Computed values

[r2SCAN] RuTa8 in I4/mmm (remark: metallic, and in good metals electrons carry most of the heat): ratio of bulk to shear moduli (K/G) = 3.37, longitudinal speed of sound = 4.29 km/s, sound velocity vT (shear mode) = 1.98 km/s, average sound velocity = 2.23 km/s, TD = 256 K, glass limit of κ_lat = 0.68 W/(m·K)
[r2SCAN] GeLiSm in P-62m (remark: metallic, and in good metals electrons carry most of the heat): ratio of bulk to shear moduli (K/G) = 1.33, longitudinal speed of sound = 4.55 km/s, sound velocity vT (shear mode) = 2.79 km/s, average sound velocity = 3.08 km/s, TD = 329 K, glass limit of κ_lat = 0.73 W/(m·K)